We ran rev-vdW-DF2 on CH2CCHC adsorbed on Rh(111) and found that its shortest bond from adsorbate C to surface Rh is 1.94 Å, its longest C-C bond length within the adsorbate is 1.45 Å and its C-H bond length within the adsorbate is 1.10 Å.